At the r2SCAN level, nitrogen incorporated on the carbon sublattice (N$_\text{C}$) in zirconium carbosulfide MAX phase (on 1 of 8 sublattice sites) shows an a-axis length of 3.425 angstrom, a unit cell dimension c of 12.16 angstrom, a mean dopant-site bond length (CN = 6) of 2.322 angstrom and a change in average atomic volume of -0.441 %.

At the PBEsol level, LiNiO2 (C2/m) shows an a-axis length of 5.092 angstrom, a b lattice parameter of 2.787 angstrom, a unit cell dimension c of 5.016 angstrom, a calculated density of 4.901 g/cm3, an average nearest-neighbor distance ⟨d$_{NN}$⟩ of 1.943 angstrom and a ∠(a, c) of the conventional cell of 111.7 deg. When LiNiO2 (layered, R-3m) is measured, the density is 4.8 g/cm³ (theoretical (crystallographic) density).

According to PBE+D3(BJ), ordered AlSe$_{0.5}$S$_{0.5}$ (P-6m2, hexagonal) has an a-axis length of 3.639 angstrom and a unit cell dimension c of 16.07 angstrom.

At the r2SCAN level, MoHfN$_{2}$ (P-6m2, hexagonal) shows an a-axis length of 2.984 angstrom, a unit cell dimension c of 5.576 angstrom, a calculated density of 11.68 g/cm3, an average nearest-neighbor distance ⟨d$_{NN}$⟩ of 2.194 angstrom and an average distance from Mo to its 6 nearest neighbors of 2.171 angstrom.

At the PBEsol level, tungsten incorporated on the titanium sublattice (W$_\text{Ti}$) in TaTiC$_{2}$ (R-3m, rhombohedral) (on 1 of 7 sublattice sites) shows an a-axis length of 3.097 angstrom, a unit cell dimension c of 15.12 angstrom, a mean dopant-site bond length (CN = 6) of 2.175 angstrom and a change in average atomic volume of 0.085 %.

According to PBEsol, ordered W$_{0.5}$Mo$_{0.5}$ (Cmmm, orthorhombic) has an a-axis length of 3.138 angstrom, a b lattice parameter of 4.437 angstrom, a unit cell dimension c of 4.448 angstrom, a calculated density of 15.00 g/cm3, an average nearest-neighbor distance ⟨d$_{NN}$⟩ of 2.717 angstrom and a min. internuclear distance of 2.717 angstrom.

At the LDA level, ZnMg$_{2}$O$_{3}$ (P3m1, trigonal) shows an a-axis length of 3.239 angstrom and a unit cell dimension c of 15.16 angstrom.

At the PBEsol level, Ag substituting for Cu (site 1 of 3) in AlCu (P-1) (10% Ag) shows an a-axis length of 4.081 angstrom, a b lattice parameter of 6.386 angstrom, a unit cell dimension c of 6.396 angstrom, a mean dopant-site bond length (CN = 10) of 2.611 angstrom and a change in average atomic volume of 2.631 %.